First-principles data

Ir incorporated on the Ca sublattice (Ir_Ca) in CaV2O5 [P21/m] (1 in 4) was studied in BLYP (remark: doubtful: it includes the strain energy of another functional's geometry), where its substitution energy E_sub equals 8.08 eV.

Within HSE06+D3(BJ), P substituting for S (site 3 of 4) in Ta2WMoS8 [Imm2] (1 in 16) is found to have a substitution energy E_sub of 2.39 eV.